When In2GaP2As in C2, no. 5 is calculated with r²SCAN, the calculated band gap is 1.0 eV. When BaSnF4 in P4/mmm, no. 123 is calculated with N12-SX, the calculated band gap is 4.1 eV.